## (101̄0) Sc₂GeS surface (space group R3̄m), 4.3 Å thick film
r2SCAN meta-GGA results
surface energy: 1.19 J m⁻²

## VW2 (space group I4/mmm), (001) surface, 9.2 Å film
GGA-PBEsol results
calculated E_gap: 0.00 eV

## CuPdAu₁₀ (space group C2/m)
vdW-DF-cx results
remark: doubtful: it includes the strain energy of another functional's geometry
enthalpy of mixing ΔH_mix from the Cmmm end members PdAu₅ and CuAu₅: 6.489 meV/atom

## Ta₆SnAu (space group Pm3̄)
HSEsol results
DOS within ~0.4 eV of E_F: 0.999 states/eV per atom
enthalpy of mixing ΔH_mix from the Pm3̄n end members Ta₃Sn and Ta₃Au: 42.91 meV/atom